| formula | case | functional | remark | TS Rh···C distance (bond cleavage) [Å] | net charge on the adsorbate at the saddle point (Bader partitioning) [e] | zero-point energy contribution to the forward activation barrier [eV] |
|---|---|---|---|---|---|---|
| reaction RhCp(CO)2* → RhCp(CO)* + CO* on Rh(111) precovered with 5.1 O per nm² | simulation cell of 1.57 nm² in the surface plane | rev-vdW-DF2 | the saddle has no imaginary mode on a rigid slab | 2.88 | 0.22 | 0.00 |